Computed values

crystal & space group & method & bulk modulus K [GPa] \\
\hline
ordered Na0.8Li0.2I & Immm & PET-OMat-S (machine-learned potential) & 16 \\
copper thallium gallium sulfide Cu2TlGaS4 & I-4 & MACE-MPA-0 (machine-learned potential) & 62 \\
ZrAuZn2 intermetallic & F-43m & PBEsol & 133 \\
CuSiP2 & P-4m2 & PBEsol & 105 \\
BeCd3Te3Se & R3m & PBEsol & 48 \\
CuGa3P2Se2 & P-4m2 & WC & 76 \\
Ti2CuAl9 intermetallic & P-3m1 & EAM (force field) & 71 \\
InGa6Sb5As2 & R3m & PET-MAD-S 1.6 (machine-learned potential) & 52 \\
SrZn3Al intermetallic & I4mm & PBEsol & 58 \\
Ag2HgGeS2TeSe & P1 & MACE-MPA-0 (machine-learned potential) & 38 \\
Ta2Nb3W intermetallic & R-3m & PBEsol & 211 \\
BiSbTe2Br2 & Pm & optB88-vdW & 24 \\
Nb2Mo2CN3 & P3m1 & PBEsol & 351 \\
Cd4HgS3Te2 & R3m & Stillinger-Weber (force field) & 52 \\
Au2Al2Se3S & P1 & PBEsol & 69 \\
Ca2MgY3Te3Se3 & Cm & MACE-MPA-0 (machine-learned potential) & 50 \\
RbCsMgCl4 & I4mm & PBEsol & 21 \\
Mg4PtCu intermetallic & I422 & PBEsol & 72 \\
AuPdAgIn intermetallic & Pmmm & PBEsol & 141 \\
CaZn2PI3 & Pm & PBEsol & 12 \\
ScGe2TaO8 & I-4m2 & PBEsol & 212 \\
hafnium tungsten titanium nitride HfWTiN3 & P-3m1 & PET-OMAD-S (machine-learned potential) & 293 \\
Ba2Li3Al intermetallic & Cm & PBEsol & 15 \\
AuZnGe & F-43m & HSE06 & 92 \\